crystal & symmetry & functional & GH [GPa] & E_VRH [GPa] & isotropic Poisson ratio (VRH) & polycrystalline longitudinal sound velocity [km s⁻¹] & polycrystalline transverse sound velocity [km s⁻¹] & Debye temperature from elastic wave velocities [K] \\
\hline
monoclinic Ag₂HgPbSTe₃ & Cm, No. 8 & PET-OMAD-S (machine-learned potential) & 9.19 & 25.45 & 0.385 & 2.661 & 1.151 & 123.2 \\
Sn5Ge4C3 & Cm & PET-OMat-S (machine-learned potential) & 18.95 & 50.00 & 0.320 & 3.464 & 1.784 & 214.3 \\